First-principles data

r2SCAN+rVV10 predicts that hexagonal Ta2AlCS2 in P63/mmc, #194 has an energy of formation of -0.72 eV per atom.
r²SCAN predicts that triclinic BaHSi2B2O8F in P1, #1 has an energy of formation of -2.72 eV per atom.